Within HSE12s, orthorhombic Cu₂GeSe₃ (remark: doubtful) is found to have a calculated direct band gap of 0.315 eV. When it is measured, the band gap is 0.78 eV (direct).
RbMoSeO₆ (space group #149) (uniaxially strained by +3% along [11-20]) was studied in AM05+U, where its density of electronic states g(E) within roughly 0.2 eV on either side of the Fermi level equals 0.194 states/eV per atom.
ordered SrMo₂Si₁.₅Ge₀.₅C (space group #107) was studied in PBEsol, where its atomic volume equals 16 Å^3/atom.
1T-SnSe₂ (space group #164) was studied in rVV10 (remark: doubtful: it relaxed to a cell whose proportions differ from the given one's by over 8%), where its lowest zone-centre optic mode frequency (negative when imaginary) equals 118.0 cm^-1.
Within r2SCAN, VWIr₂ (space group #65) is found to have a density of electronic states g(E) within roughly 0.2 eV on either side of the Fermi level of 0.736 states/eV per atom, an average Fermi velocity of 4.991 10⁵ m/s, a direction-averaged Drude plasma frequency of 6.943 eV and a ρ0λ averaged over transport directions of 6.601 10⁻¹⁶ Ω m².
Within PBEsol, Y₃PdNiCuAl₃ (space group #174) is found to have a single-crystal elastic constant C33 of 119.1 GPa, a single-crystal elastic constant C44 of 55.50 GPa, a Poisson's ratio (Voigt–Reuss–Hill average) of 0.345, a longitudinal sound velocity vl (polycrystalline) of 4.974 km s⁻¹, a polycrystalline shear wave velocity of 2.422 km s⁻¹ and an elastic Debye temperature θD of 306.1 K.
Within r2SCAN, Ta₂CN (space group #156) ((0001) plane strained biaxially by -2%) is found to have an atomic volume of 13 Å^3/atom.
Within HSE06, HfTaN (space group Pmn21) (on the lattice of HfZrN) is found to have a density of electronic states g(E) within roughly 0.2 eV on either side of the Fermi level of 0.305 states/eV per atom.
Within GFN1-xTB (tight binding), PbGeSi₈ (space group #160) is found to have a density of electronic states g(E) within roughly 0.2 eV on either side of the Fermi level of 0.201 states/eV per atom.
CsAgOsO4 (space group I-4) was studied in r2SCAN, where its calculated direct band gap equals 0.948 eV.
Within HSE06, Sn₅Si₂C (space group #156) (at p = 2 GPa) is found to have a calculated band gap of 0.0 eV.
Ti₄Mo₃Rh (space group #47) was studied in PBEsol, where its atomic volume equals 15 Å^3/atom.
Sn6S3Te2Se (space group Cm) was studied in r2SCAN, where its elastic Debye temperature θD equals 168.5 K.
La₃AuS₆ (space group #2) ((001) plane strained biaxially by -2.4%) was studied in PET-OMat-S (machine-learned potential) (remark: without LO-TO splitting), where its highest optical phonon frequency at Γ equals 342 cm^-1.
α-Sn (space group #227) ((111) plane strained biaxially by -1%) was studied in PET-MAD-S 1.6 (machine-learned potential), where its strain energy equals 1.768 meV atom⁻¹ and its avg. in-plane stress (+ = tension) equals -0.812 GPa.
Within HSE06, Pb₆ZnSe₇ (space group #139) is found to have a calculated band gap of 1.1 eV.
ordered BaAl₁.₅Ga₀.₅Se₄ (space group #6) was studied in r2SCAN, where its formation energy from the elements equals -1.5 eV atom⁻¹.
Ir₄Ga₃Ge (space group #123) was studied in LDA, where its density of electronic states g(E) within roughly 0.2 eV on either side of the Fermi level equals 0.311 states/eV per atom.
Within r2SCAN, NaRa₂O₆Br (space group #225) is found to have a conduction-band effective mass of 0.47 m_e.
Within PBEsol, KCoTe₂ (space group #160) is found to have a lowest zone-centre optic mode frequency (negative when imaginary) of 86.24 cm^-1.
Sr4Ag3AuP2Sb2 (space group Imm2) was studied in PBEsol, where its longitudinal sound velocity vl (polycrystalline) equals 3.912 km s⁻¹, its polycrystalline shear wave velocity equals 2.236 km s⁻¹ and its elastic Debye temperature θD equals 252.8 K.
Within PBEsol, ZrSnO₄ (space group #119) ((001) plane strained biaxially by +0.8%) is found to have a lowest zone-centre optic mode frequency (negative when imaginary) of 137.3 cm^-1, a directionally averaged lattice thermal conductivity κL at 300 K of 18.05 W m-1 K-1, a 300 K lattice thermal conductivity (LTC) transverse to the c axis of 21.70 W m-1 K-1, a c-axis lattice thermal conductivity at 300 K of 10.74 W m-1 K-1 and an isotropic average of the lattice thermal conductivity tensor at 300 K in the absence of isotopic disorder of 18.37 W m-1 K-1.
HfZrMoN3 (space group P-6m2) was studied in PBEsol (remark: doubtful), where its bulk resistivity at room temperature equals 145 uOhm cm.
Within HSE06, Ta₃ZrVN₅ (space group #156) (using the Ta₃NbVN₅ cell parameters) is found to have a calculated band gap of 0.0 eV.